Simulation summary

GGA-PBEsol predicts that B3 BeSe has a calculated smallest direct gap of 4.312 eV. Experiment gives it a smallest direct gap of 5.5 eV (zincblende, direct gap at zone centre).
GW (G₀W₀@PBEsol) gives trigonal Be<sub>2</sub>MgN<sub>2</sub> in P-3m1 (external pressure of 1.5 GPa) a calculated smallest direct gap of 6.920 eV.
LDA predicts that rhombohedral KLaO<sub>2</sub> in R-3m has a calculated smallest direct gap of 3.601 eV.
LAK predicts that zinc-blende AlAs in F-43m has a calculated smallest direct gap of 2.871 eV. When AlAs (F-43m) is measured, the smallest direct gap is 2.95 eV (cubic).
HSE06@PBE predicts that Mg3Sb2 in P-3m1 (-1.5% uniaxial strain along [11-20], other dimensions held) has a calculated smallest direct gap of 1.830 eV.
HSE predicts that ScInN2 in P3m1 has a calculated smallest direct gap of 2.539 eV.
LDA predicts that tetragonal BInN<sub>2</sub> in P-4m2 (-0.5% (110) biaxial strain) has a calculated smallest direct gap of 0.909 eV.
PBE+D3 gives Na3As-type Li<sub>3</sub>P (+1.5% biaxial strain in (11-20), no Poisson relaxation) a calculated smallest direct gap of 2.117 eV.